Calculated properties

Calculations on Li2NiSnP2O8 (No. 11) with r²SCAN+U yield a P 3p electron count per atom (filled states) of 1.1, a mean energy of the filled phosphorus 3p states measured from the valence band edge of -6.42 eV, an O 2p electron count per atom (filled states) of 5.1 and a mean energy of the filled oxygen 2p states measured from the valence band edge of -4.23 eV.

With DFT-r2SCAN, we obtain for SnAuAg2S4 (No. 121) a Sn 5p electron count per atom (filled states) of 1.9, a S 3p electron count per atom (filled states) of 4.7 and an occupied S 3p band centre relative to E_F of -3.28 eV.

Calculations on In2Cu2PdFeZr2 (No. 115) with DFT-r2SCAN yield a Cu 3d electron count per atom (filled states) of 9.7, an occupied Cu 3d band centre relative to E_F of -3.28 eV, an In 5s electron count per atom (filled states) of 1.2, an occupied In 5s band centre relative to E_F of -6.47 eV, an In 5p electron count per atom (filled states) of 2.7 and an occupied In 5p band centre relative to E_F of -2.90 eV.

Calculations on CdNa4TeO6 (No. 5) with DFT-r2SCAN yield a Cd 4d electron count per atom (filled states) of 10, a mean energy of the filled cadmium 4d states measured from the valence band edge of -6.32 eV, a Te 5s electron count per atom (filled states) of 0.7, a mean energy of the filled tellurium 5s states measured from the valence band edge of -8.90 eV, a Te 5p electron count per atom (filled states) of 1.3 and a mean energy of the filled tellurium 5p states measured from the valence band edge of -4.58 eV.

With DFT-r2SCAN, we obtain for AlCu2La8 (No. 12) an Al 3p electron count per atom (filled states) of 2.0 and an occupied Al 3p band centre relative to E_F of -1.37 eV.

Calculations on Co5Fe12Ce2 (No. 166) with DFT-r2SCAN yield a Ce 5d electron count per atom (filled states) of 2.8, an occupied Ce 5d band centre relative to E_F of -2.56 eV, a Ce 4f electron count per atom (filled states) of 1.0, an occupied Ce 4f band centre relative to E_F of -0.79 eV, a Fe 3d electron count per atom (filled states) of 6.7 and an occupied Fe 3d band centre relative to E_F of -2.77 eV.

Calculations on AcBiSnO6 (P-31c) with DFT-r2SCAN yield an Ac 5f electron count per atom (filled states) of 0.4, a mean energy of the filled actinium 5f states measured from the valence band edge of -1.54 eV, a Sn 5s electron count per atom (filled states) of 0.6, a mean energy of the filled tin 5s states measured from the valence band edge of -5.43 eV, a Sn 5p electron count per atom (filled states) of 0.9 and a mean energy of the filled tin 5p states measured from the valence band edge of -3.08 eV.

Calculations on AcTlCs2Br6 (No. 14) with r²SCAN+rVV10 yield a Cs 5p electron count per atom (filled states) of 6.0, a mean energy of the filled cesium 5p states measured from the valence band edge of -6.94 eV, a Tl 6s electron count per atom (filled states) of 1.9, a mean energy of the filled thallium 6s states measured from the valence band edge of -3.21 eV, a Tl 6p electron count per atom (filled states) of 0.8 and an Ac 6d electron count per atom (filled states) of 1.7.